Simulation summary

α-quartz SiO2(0001) with 9.7 geminal silanols per nm², ordered monolayer of the silanetriol C8H20O3Si (O-H* + R-Si(OH)3 → O-Si(OH)2R* + H2O, R = octyl), 4.87 molecules per nm², 1 per cell | rev-vdW-DF2 (remark: this kind of calculation missed its lab check; such changes were mostly too negative; the silanes aren't cross-linked) | coating-induced work function change Δφ from the vacuum level shift under flat-band conditions -0.97 eV
InGaZnO4 (amorphous, low density, 5.24 g/cm³), O atom (bonded to 1 In, 1 Ga and 1 Zn at 1.81 to 2.08 Å), sample 8, generated by quenching, no defect introduced | HSE06 on r2SCAN geometries (remark: such values missed their lab check; a learned potential made the glass) | ¹⁷O quadrupolar coupling constant C_Q 5.45 MHz